amorphous In-Ga-O with In:Ga = 1:1, O atom (bonded to 1 In and 2 Ga; 2.49 Å from the defect) at an O vacancy with one H 2.1 Å away (charge -1; as H on metal; the missing O was bonded to 1 In and 2 Ga; the metals nearest to the vacant site are Ga at 1.4 Å, In at 1.7 Å, Ga at 2.5 Å, Ga at 3.4 Å and Ga at 3.4 Å) | HSE06 on r2SCAN geometries (remark: such values missed their lab check; a learned potential made the glass; the structure isn't a minimum in HSE06; metals trap two of the electrons, and in HSE06 such forms are almost never as stable as charge +1) | ¹⁷O quadrupole coupling constant (C_Q) 6.11 MHz
amorphous mixed oxide of indium, gallium and zinc in the atomic proportions 4:1:1, O atom (bonded to 2 In, 1 Ga and 1 Zn; 3.57 Å from the defect) at an O vacancy (charge +2; the missing O was bonded to 2 In, 1 Ga and 1 Zn; nearest metals Zn at 2.2 Å, Ga at 2.3 Å, In at 2.5 Å, In at 2.5 Å and Ga at 3.2 Å) | HSE06 on r2SCAN geometries (remark: such values missed their lab check; a learned potential made the glass; includes a lasting rearrangement of the glass) | ¹⁷O quadrupole coupling constant (C_Q) 3.03 MHz
amorphous In-Ga-O with In:Ga = 1:2, O atom (bonded to 3 Ga; 2.90 Å from the defect) at an O vacancy holding one H (charge -1; as H on metal; the missing O was bonded to 1 In and 2 Ga; nearest metals Ga at 1.8 Å, In at 2.1 Å, Ga at 2.4 Å, In at 3.0 Å and Ga at 3.6 Å) | HSE06 on r2SCAN geometries (remark: such values missed their lab check; a learned potential made the glass; it may ionize in a larger cell; metals trap two of the electrons, and in HSE06 such forms are almost never as stable as charge +1) | ¹⁷O quadrupole coupling constant (C_Q) 5.23 MHz
amorphous In-Zn-O with In:Zn = 2:1, O atom (bonded to 3 In and 1 Zn; 3.95 Å from the defect) at interstitial H (charge +1; as a hydroxyl; nearest metals Zn at 2.3 Å, In at 2.6 Å, In at 2.7 Å, In at 2.7 Å and In at 2.8 Å) | r²SCAN (remark: such values missed their lab check; a learned potential made the glass; the structure isn't a minimum in HSE06) | ¹⁷O quadrupole coupling constant (C_Q) 2.72 MHz | EFG asymmetry parameter η 0.33
amorphous In-Zn-O with In:Zn = 5:1, O atom (bonded to 4 In; 3.50 Å from the defect) at an O vacancy (charge +2; the missing O was bonded to 3 In; nearest metals In at 2.3 Å, In at 2.4 Å, In at 2.4 Å, In at 3.2 Å and In at 3.5 Å) | LAK on r2SCAN geometries (remark: such values missed their lab check; a learned potential made the glass) | ¹⁷O quadrupole coupling constant (C_Q) 2.61 MHz
amorphous InGaZnO4 of low density (5.53 g/cm³), O atom (neighbours Ga at 1.80 Å (which has 4 O), In at 2.13 Å (5 O), In at 2.20 Å (5 O); 2.74 Å from the defect) at an O vacancy (charge 0; the missing O was bonded to 2 In and 2 Ga; nearest metals Ga at 1.8 Å, In at 1.9 Å, Ga at 2.4 Å, In at 2.6 Å and Ga at 3.4 Å) | LAK on r2SCAN geometries (remark: such values missed their lab check; a learned potential made the glass; the sign means little, as η is near 1) | ¹⁷O quadrupole coupling constant (C_Q) 5.00 MHz | EFG asymmetry parameter η 0.92
amorphous mixed oxide of indium, gallium and zinc in the atomic proportions 2:3:1, O atom (bonded to 1 Ga and 2 Zn at 1.79 to 2.01 Å), defect-free, quenched sample 8 | r2SCAN with semicore states (remark: such values missed their lab check; a learned potential made the glass) | ¹⁷O quadrupole coupling constant (C_Q) 4.97 MHz
amorphous mixed oxide of indium, gallium and zinc in the atomic proportions 3:1:1, O atom (bonded to 2 In and 2 Zn; 3.18 Å from the defect) at interstitial H (charge -1; as a hydroxyl; nearest metals Zn at 2.5 Å, Ga at 2.7 Å, In at 2.7 Å, Zn at 2.7 Å and In at 2.9 Å) | HSE06 on r2SCAN geometries (remark: such values missed their lab check; a learned potential made the glass; it may ionize in a larger cell; metals trap two of the electrons, and in HSE06 such forms are almost never as stable as charge +1; the sign means little, as η is near 1) | ¹⁷O quadrupole coupling constant (C_Q) 1.43 MHz
amorphous mixed oxide of indium, gallium and zinc in the atomic proportions 1:4:1, O atom (bonded to 3 Ga and 1 Zn; 3.04 Å from the defect) at an O vacancy (charge 0; the missing O was bonded to 2 Ga and 1 Zn; nearest metals Ga at 1.5 Å, Ga at 1.6 Å, Zn at 2.2 Å, Zn at 3.6 Å and Zn at 3.6 Å) | LAK on r2SCAN geometries (remark: such values missed their lab check; a learned potential made the glass) | ¹⁷O quadrupole coupling constant (C_Q) -1.98 MHz
amorphous mixed oxide of indium, gallium and zinc in the atomic proportions 1:2:1, O atom (bonded to 3 Ga; 2.89 Å from the defect) at an O vacancy (charge 0; the missing O was bonded to 1 In and 2 Ga; nearest metals Ga at 1.4 Å, Ga at 1.5 Å, In at 3.3 Å, In at 3.4 Å and Ga at 3.5 Å) | LAK on r2SCAN geometries (remark: such values missed their lab check; a learned potential made the glass; includes a lasting rearrangement of the glass) | ¹⁷O quadrupole coupling constant (C_Q) 5.91 MHz
amorphous Ga-Zn-O with Ga:Zn = 1:1, O atom (bonded to 2 Ga and 1 Zn; 2.84 Å from the defect) at interstitial H (charge -1; as a hydroxyl; nearest metals Ga at 2.4 Å, Zn at 2.5 Å, Zn at 2.5 Å, Ga at 2.8 Å and Ga at 3.0 Å) | r²SCAN (remark: such values missed their lab check; a learned potential made the glass; metals trap two of the electrons) | ¹⁷O quadrupole coupling constant (C_Q) 5.07 MHz | EFG asymmetry parameter η 0.32
amorphous Ga-Zn oxide (Ga:Zn = 5:1), O atom (bonded to 3 Ga; 3.20 Å from the defect) at an O vacancy (charge +2; the missing O was bonded to 3 Ga; nearest metals Ga at 1.6 Å, Ga at 2.2 Å, Ga at 2.6 Å, Ga at 3.3 Å and Ga at 3.4 Å) | HSE06 on r2SCAN geometries (remark: such values missed their lab check; a learned potential made the glass; includes a lasting rearrangement of the glass) | ¹⁷O quadrupole coupling constant (C_Q) 4.64 MHz
Ga2O3 in the amorphous state, O atom (bonded to 3 Ga; 2.63 Å from the defect) at interstitial H (charge -1; as H on metal; nearest metals Ga at 1.6 Å, Ga at 2.3 Å, Ga at 3.0 Å, Ga at 3.1 Å and Ga at 3.2 Å) | r²SCAN (remark: such values missed their lab check; a learned potential made the glass; usually not the lowest form at this charge) | ¹⁷O quadrupole coupling constant (C_Q) -3.41 MHz | EFG asymmetry parameter η 0.87
amorphous Ga-Zn-O with Ga:Zn = 1:2, O atom (bonded to 2 Ga and 2 Zn at 1.86 to 2.45 Å), defect-free, quenched sample 4 | r2SCAN with semicore states (remark: such values missed their lab check; a learned potential made the glass) | ¹⁷O quadrupole coupling constant (C_Q) -3.66 MHz
amorphous In-Ga-Zn oxide (In:Ga:Zn = 3:2:1), O atom (bonded to 2 In and 2 Ga; 3.41 Å from the defect) at interstitial H (charge -1; as H on metal; nearest metals Zn at 1.7 Å, Zn at 1.8 Å, Ga at 3.1 Å, Zn at 3.1 Å and Ga at 3.2 Å) | r²SCAN (remark: such values missed their lab check; a learned potential made the glass; usually not the lowest form at this charge) | ¹⁷O quadrupole coupling constant (C_Q) 3.48 MHz | EFG asymmetry parameter η 0.88
amorphous In-Zn-O with In:Zn = 1:2, O atom (bonded to 1 In and 3 Zn at 1.93 to 2.21 Å), defect-free, quenched sample 7 | LAK on r2SCAN geometries (remark: such values missed their lab check; a learned potential made the glass) | ¹⁷O quadrupole coupling constant (C_Q) -1.23 MHz
amorphous Ga-Zn oxide (Ga:Zn = 2:1), O atom (bonded to 2 Ga and 1 Zn; 3.42 Å from the defect) at interstitial H (charge -1; as a hydroxyl; nearest metals Ga at 2.4 Å, Ga at 2.4 Å, Ga at 2.7 Å, Zn at 2.8 Å and Ga at 3.1 Å) | HSE06 on r2SCAN geometries (remark: such values missed their lab check; a learned potential made the glass; metals trap two of the electrons; includes a lasting rearrangement of the glass) | ¹⁷O quadrupole coupling constant (C_Q) 4.45 MHz
amorphous mixed oxide of indium, gallium and zinc in the atomic proportions 3:1:2, O atom (neighbours Zn at 2.05 Å (which has 4 O), In at 2.08 Å (5 O), In at 2.13 Å (5 O), Zn at 2.21 Å (4 O); 2.48 Å from the defect) at an O vacancy (charge +2; the missing O was bonded to 2 In and 1 Zn; nearest metals Zn at 2.2 Å, In at 2.3 Å, In at 2.4 Å, Zn at 2.7 Å and In at 3.0 Å) | r²SCAN (remark: such values missed their lab check; a learned potential made the glass; includes a lasting rearrangement of the glass) | ¹⁷O quadrupole coupling constant (C_Q) -2.53 MHz | EFG asymmetry parameter η 0.50
amorphous mixed oxide of indium, gallium and zinc in the atomic proportions 5:1:6, O atom (bonded to 2 In and 1 Zn; 3.55 Å from the defect) at interstitial H (charge -1; as a hydroxyl; nearest metals Zn at 2.5 Å, Zn at 2.6 Å, Ga at 2.6 Å, Zn at 2.7 Å and Zn at 3.0 Å) | LAK on r2SCAN geometries (remark: such values missed their lab check; a learned potential made the glass; it may ionize in a larger cell; metals trap two of the electrons, and in HSE06 such forms are almost never as stable as charge +1; includes a lasting rearrangement of the glass) | ¹⁷O quadrupole coupling constant (C_Q) 4.43 MHz
amorphous In-Ga-Zn oxide (In:Ga:Zn = 1:3:6), O atom (bonded to 1 Ga and 2 Zn; 1.95 Å from the defect) at an O vacancy (charge +2; the missing O was bonded to 1 Ga and 3 Zn; nearest metals Zn at 1.7 Å, Ga at 2.3 Å, Ga at 2.6 Å, Zn at 2.8 Å and Zn at 2.8 Å) | r²SCAN (remark: such values missed their lab check; a learned potential made the glass; includes a lasting rearrangement of the glass) | ¹⁷O quadrupole coupling constant (C_Q) 4.84 MHz | EFG asymmetry parameter η 0.50
amorphous Ga-Zn-O with Ga:Zn = 1:5, O atom (bonded to 4 Zn; 3.67 Å from the defect) at an O vacancy (charge +2; the missing O was bonded to 1 Ga and 2 Zn; nearest metals Ga at 1.8 Å, Zn at 2.1 Å, Zn at 2.5 Å, Zn at 3.2 Å and Zn at 3.6 Å) | r²SCAN (remark: such values missed their lab check; a learned potential made the glass) | ¹⁷O quadrupole coupling constant (C_Q) 1.60 MHz | EFG asymmetry parameter η 0.59
amorphous In-Zn oxide (In:Zn = 1:5), O atom (bonded to 1 In and 3 Zn at 1.95 to 2.18 Å), defect-free, quenched sample 4 | r2SCAN with semicore states (remark: such values missed their lab check; a learned potential made the glass) | ¹⁷O quadrupole coupling constant (C_Q) 0.46 MHz
amorphous In-Ga-Zn oxide (In:Ga:Zn = 2:1:3), O atom (bonded to 1 In and 2 Ga; 3.38 Å from the defect) at an O vacancy holding one H (charge +1; as H on metal; the missing O was bonded to 3 In; nearest metals In at 2.1 Å, In at 2.2 Å, In at 2.6 Å, Ga at 2.7 Å and Ga at 3.2 Å) | LAK on r2SCAN geometries (remark: such values missed their lab check; a learned potential made the glass) | ¹⁷O quadrupole coupling constant (C_Q) 3.91 MHz
amorphous mixed oxide of indium, gallium and zinc in the atomic proportions 2:1:2, O atom (bonded to 1 In, 2 Ga and 1 Zn at 1.92 to 2.35 Å), defect-free, quenched sample 5 | r2SCAN with semicore states (remark: such values missed their lab check; a learned potential made the glass) | ¹⁷O quadrupole coupling constant (C_Q) 2.43 MHz